First-principles data

ωB97M-V/SMD//B3LYP-D4 gives the aqueous-phase reaction between SiF(NH₂)₃ and H₂O forming NH₃ and SiF(OH)(NH₂)₂ (in pure water, 1 M undissociated molecules, continuum solvation only) (remark: checked against only a few measurements) a ΔG at 25 °C of -47.5 kJ mol⁻¹ and an electronic reaction energy of -41.4 kJ mol⁻¹.
LC-ωPBE-D3(BJ)/SMD//B3LYP-D4 gives the formation of SiF₂(OH)₂ and SiF(OH)₃ from HF and Si(OH)₃(OSiF₂(OH)) in an aqueous medium (in pure water, 1 M undissociated molecules, continuum solvation only) (remark: checked against only a few measurements; the continuum hydrates HF too weakly) a ΔG at 25 °C of -33.9 kJ mol⁻¹.
PBE0-D3(BJ)/SMD//B3LYP-D4 gives the aqueous reaction H3PO4 + H10N6OSi4 (SMILES O[Si]12N[SiH]3N[SiH](N[SiH](N3)N1)N2) → H13N6O5PSi4 (SMILES N[SiH]1N[SiH]2N[SiH](N1)N[Si](O)(OP(=O)(O)O)N2) (in pure water, 1 M undissociated molecules, continuum solvation only) (remark: checked against only a few measurements) a ΔG at 25 °C of -139.3 kJ mol⁻¹.
DLPNO-CCSD(T)/CBS//B3LYP-D4 plus ωB97M-V/SMD solvation predicts that the reaction H₂SO₄ + Ga(OH)₂(AsH₂)(H₂O) → S(O)₂(OH)(OGa(OH)₂(H₂O)) + AsH₃ in aqueous solution (in pure water, 1 M undissociated molecules, continuum solvation only) (remark: checked against only a few measurements) has a ΔG at 25 °C of -53.2 kJ mol⁻¹.
ωB97M-V/SMD//B3LYP-D4 predicts that the aqueous reaction HF + Si(OH)(GeH3)2(SiH3) → SiF(OH)(GeH3)2 + SiH4 (undissociated molecules at 1 mol/L in pure water, no explicit solvent) (remark: checked against only a few measurements; the continuum hydrates HF too weakly) has a ΔG at 25 °C of -136.1 kJ mol⁻¹ and an electronic reaction energy of -128.7 kJ mol⁻¹.
PBE0-D3(BJ)/SMD//B3LYP-D4 gives the aqueous-phase reaction between H₂O and GeH(GeH₃)₂(SiH₃) forming H₂ and Ge(OH)(GeH₃)₂(SiH₃) (in pure water, 1 M undissociated molecules, continuum solvation only) (remark: checked against only a few measurements) a ΔG at 25 °C of 17.0 kJ mol⁻¹.
r²SCAN-D4/SMD//B3LYP-D4 gives the aqueous reaction H2O + [Si(OH)3(OAl(OH)3)]⁻ → Si(OH)4 + [Al(OH)4]⁻ (undissociated molecules at 1 mol/L in pure water, no explicit solvent) (remark: checked against only a few measurements) a ΔG at 25 °C of 25.4 kJ mol⁻¹.
PBE0-D3(BJ)/SMD//B3LYP-D4 predicts that the aqueous reaction HF + SiF2(OH)(OSiF3) → SiF4 + SiF2(OH)2 (undissociated molecules at 1 mol/L in pure water, no explicit solvent) (remark: checked against only a few measurements; the continuum hydrates HF too weakly) has a ΔG at 25 °C of -21.1 kJ mol⁻¹.
r²SCAN-D4/SMD//B3LYP-D4 gives the aqueous reaction H3PO4 + Si(OH)3(OSiF(OSi(OH)3)2) → SiF(OSi(OH)3)2(OP(O)(OH)2) + Si(OH)4 (in pure water, 1 M undissociated molecules, continuum solvation only) (remark: checked against only a few measurements) a ΔG at 25 °C of 2.3 kJ mol⁻¹.
r²SCAN-D4/SMD//B3LYP-D4 predicts that the formation of Si(OH)₄ and SnCl(OH)₃ from HCl and Sn(OH)₃(OSi(OH)₃) in an aqueous medium (in pure water, 1 M undissociated molecules, continuum solvation only) (remark: checked against only a few measurements) has a ΔG at 25 °C of -61.8 kJ mol⁻¹.
r²SCAN-D4/SMD//B3LYP-D4 predicts that the aqueous reaction Si(NH2)(NHSiH3)3 + H2O → SiH3(NH2) + Si(OH)(NH2)(NHSiH3)2 (undissociated molecules at 1 mol/L in pure water, no explicit solvent) (remark: checked against only a few measurements) has a ΔG at 25 °C of -42.6 kJ mol⁻¹.
ωB97M-V/C-PCM//B3LYP-D4 gives the aqueous reaction H13FSi9 (SMILES F[Si]12[SiH2][SiH]3[SiH2][SiH]([SiH2][SiH]1[SiH2]3)[SiH2]2) + H2O2 → H13FOSi9 (SMILES F[Si]12O[SiH]3[SiH2][SiH]([SiH2][SiH]([SiH2]3)[SiH2]1)[SiH2]2) + H2O (undissociated molecules at 1 mol/L in pure water, no explicit solvent) (remark: checked against only a few measurements) a ΔG at 25 °C of -508.6 kJ mol⁻¹.